Computed values

Compound	Symmetry	System	Method	Remark	Result
Rh2CrSn	I4/mmm	(001) surface, ending in half a plane of CrSn over 2 Rh	r2SCAN meta-GGA	-	displacement of surface tin atoms away from the middle of the slab -0.24 Å; displacement of surface chromium atoms away from the middle of the slab -0.27 Å
strontium scandium phosphide Sr$_{3}$ScP$_{3}$	P2$_{1}$/c	$\mathrm{Sr_{Sc}}$ center	DD-RSH-CAM	-	(3+/1-) level relative to the valence band maximum 0.82 eV; (3+/1-) level's depth below the conduction band minimum 1.86 eV
RbSbS$_{2}$	P$\bar{1}$	$\mathrm{S_{Sb}}$ center, site multiplicity 2, Wyckoff letter i, coordinates 0.31, 0.42, 0.85	r2SCAN+rVV10 with HSE06 band edges	-	acceptor ionization energy (0/1-) 1.08 eV; (0/1-) level's depth below the conduction band minimum 1.62 eV
yttrium scandium oxide Y$_{3}$ScO$_{6}$	Ia$\bar{3}$	$\mathrm{N_{O}}$ center	r2SCAN with HSE06 band edges	further charges may be stable	(3+/2+) level relative to the valence band maximum 1.36 eV; (3+/2+) level's depth below the conduction band minimum 4.01 eV; (2+/0) level relative to the valence band maximum 1.56 eV; (2+/0) level's depth below the conduction band minimum 3.80 eV; acceptor ionization energy (0/1-) 2.38 eV; (0/1-) level's depth below the conduction band minimum 2.99 eV
YScCu intermetallic	Pnma	(100) surface, top layer Cu, then Sc	r2SCAN meta-GGA	-	tensile surface stress τ averaged over in-plane directions 0.8 N/m
Zr$_{4}$C$_{3}$O	Cmmm	(201) surface, top layer Zr$_{4}$C$_{3}$O, then Zr$_{4}$C$_{3}$O	r2SCAN meta-GGA	-	displacement of surface zirconium atoms away from the middle of the slab -0.11 Å; displacement of surface oxygen atoms away from the middle of the slab -0.08 Å; displacement of surface carbon atoms away from the middle of the slab 0.00 Å
Ag$_{2}$CdGeTe$_{2}$Se$_{2}$	C2	(100) surface, top layer half a plane of Ag, then Te, from the bulk band edges	r2SCAN+rVV10	-	conduction band minimum below the vacuum level 4.63 eV
monoclinic hafnium(IV) oxide	-	$\mathrm{W_{Hf}}$-$\mathrm{Ba_{Hf}}$ pair	HSE06 hybrid DFT	the host may rearrange around Ba_Hf–W_Hf(+3); another spin is within 0.1 eV	total magnetization for charge state q = +3 3 Bohr magnetons
ordered LiSn$_{0.5}$Ge$_{0.5}$Cl$_{3}$	R3	-	r2SCAN+rVV10	-	calculated electronic band gap 4.13 eV
magnesium cadmium telluride Mg$_{2}$CdTe$_{3}$	Cc	$\mathrm{V_{Mg}}$ center, Wyckoff position 4a (0, 0.08, 0)	r2SCAN+rVV10 with HSE06 band edges	further charges may be stable	PL band width W(300 K) for electron capture by the -1 state 0.33 eV
beta-gallium sesquioxide	C2/m	$\mathrm{Si_{Ga}}$-$\mathrm{Ge_{Ga}}$ pair	HSE06 hybrid DFT	at or just beyond a band edge in HSE06	(2+/0) level relative to the valence band maximum 4.22 eV; (2+/0) level's depth below the conduction band minimum -0.04 eV
Ho$_{2}$Si$_{4}$CN$_{6}$	P2$_{1}$/c	$\mathrm{Zr_{Ho}}$ center, on the 4e position, fractional coordinates 0.16, 0.09, 0.42	r2SCAN with HSE06 band edges	further charges may be stable	luminescence band width at 300 K for capture of a hole by the defect with charge 0 0.56 eV
Cr$_{3}$GeN	P$\bar{4}$2$_{1}$m	neutral $\mathrm{V_{Ge}}$ center, germanium-rich environment	r2SCAN meta-GGA	-	unrelaxed defect formation energy 1.65 eV; change in total magnetization 0.0 Bohr magnetons
Ag$_{2}$MgSiSe$_{3}$S	Cm	$\mathrm{Ni_{Mg}}$ center	r2SCAN with HSE06 band edges	-	number of unpaired electrons (q = 0) 2; number of unpaired electrons (q = -1) 1
TiGeO4	Cmmm	N on O's site, site 4h at 0.2 0 0.5, in the growth that favours it most	r2SCAN with HSE06 band edges	-	defect formation energy at the valence band maximum (q = +1) 2.77 eV; defect formation energy at the valence band maximum (q = 0) 3.09 eV; defect formation energy at the valence band maximum (q = -1) 4.49 eV
potassium perbromate (KBrO$_{4}$)	Pnma	(001) surface, top layer O, then O and K	r2SCAN meta-GGA	-	surface formation energy 0.15 J/m²